r2SCAN meta-GGA run on Na3Sr2CaIn3O9 (space group C2) finished: ΔE vs. competing phases = 28 meV/atom
r2SCANh run on Pb16PdZr4Ti11O48 (space group Fmm2) (remark: with spin-orbit coupling) finished: ΔE vs. competing phases = 39 meV/atom
r2SCAN+U run on BaCuO2 (barium cuprate) (space group P42/mmc) finished: ΔE vs. competing phases = 29 meV/atom
r2SCAN meta-GGA run on SiC (carborundum) (space group Pbca) finished: ΔE vs. competing phases = 91 meV/atom
r2SCAN+rVV10 run on LiSbO3 (lithium metaantimonate) (space group R3c) finished: ΔE vs. competing phases = 15 meV/atom
r2SCAN meta-GGA run on AgAuSe (space group P21/m) (remark: with spin-orbit coupling) finished: ΔE vs. competing phases = 36 meV/atom
r2SCAN+rVV10 run on Ca3Cd2O5 (space group Immm) finished: ΔE vs. competing phases = 0 meV/atom
r2SCAN+rVV10 run on Be2GeSiAs4 (space group P21) finished: ΔE vs. competing phases = 14 meV/atom
r2SCAN meta-GGA run on RuBe2H6 (space group R-3) finished: ΔE vs. competing phases = 30 meV/atom
r2SCAN+rVV10 run on Na3Zn4InF12 (space group R3) finished: ΔE vs. competing phases = 28 meV/atom
r2SCAN+rVV10 run on Pb2SF2 (space group I4/mmm) finished: ΔE vs. competing phases = 89 meV/atom
r2SCAN+rVV10 run on Sr4Th8Sn3Bi4Sb5 (space group P3m1) finished: ΔE vs. competing phases = 17 meV/atom, D(EF) = 0.20 per eV per atom
r2SCAN meta-GGA run on La2CeYTi2O10 (space group Pm) finished: ΔE vs. competing phases = 18 meV/atom, cohesive energy of the solid = 7.03 eV per atom
r2SCAN meta-GGA run on Ba2Ca2MgSi2N6 (space group C2/c) finished: ΔE vs. competing phases = 29 meV/atom
r2SCAN meta-GGA run on HgTiO3 (mercury titanate) (space group P-1) (remark: with spin-orbit coupling) finished: ΔE vs. competing phases = 51 meV/atom
HSE06 hybrid DFT run on GaAl3O6 (space group Cm) finished: ΔE vs. competing phases = 31 meV/atom
r2SCAN meta-GGA run on Li8Hf7N12 (space group C2/m) finished: ΔE vs. competing phases = 21 meV/atom
r2SCAN meta-GGA run on FeSi22O44(PO4) (space group P1) finished: ΔE vs. competing phases = 30 meV/atom
r2SCAN+rVV10 run on TlSbO3 (space group Fd-3m) (remark: with spin-orbit coupling) finished: ΔE vs. competing phases = 51 meV/atom
r2SCAN meta-GGA run on Li2ZnMo2O8 (space group R3) finished: ΔE vs. competing phases = 39 meV/atom
r2SCAN meta-GGA run on Pb2Zr11N10 (space group P-3m1) finished: ΔE vs. competing phases = 30 meV/atom, D(EF) = 0.28 per eV per atom
r2SCAN meta-GGA run on Bi2P3N7 (space group P-421m) (remark: with spin-orbit coupling) finished: ΔE vs. competing phases = 126 meV/atom
r2SCAN meta-GGA run on NiCr3Ru4(BO3)8 (space group R-3) finished: ΔE vs. competing phases = 35 meV/atom, D(EF) = 0.32 per eV per atom
r2SCAN meta-GGA run on NaLaTi2O6 (space group Pmn21) finished: ΔE vs. competing phases = 23 meV/atom